Within HSEsol, SnRuSr2O6 in I4/m, tetragonal (at 5 GPa) is found to have a magnetic moment of 0.20 μB/atom.
Ni5CoFe2 in Pmmm, orthorhombic (-1.6% biaxial strain in the (100) plane) was studied in PBE, where its magnetic moment equals 1.28 μB/atom.